Computed values

Ba2Pd3As (space group Pmm2) by r²SCAN => colour CIELAB (L*) 73, colour CIELAB (a*) 0.00, colour CIELAB (b*) 1, colour CIELAB (C*) 1
LaRhGeF (space group P4/nmm, tetragonal) by r²SCAN => colour CIELAB (L*) 73, colour CIELAB (a*) 0.00, colour CIELAB (b*) 4, colour CIELAB (C*) 4
Pd5Pt2Ag2 (space group P-1, triclinic) by r²SCAN => site moments (Pt) 0.30 μB
MnV2O6 (space group C2/m, monoclinic) by r2SCAN+U => hole mass (at 20° from c) 5.8 m_e, hole mass (along b) 6.8 m_e, hole mass (at 8° from [101]) 11 m_e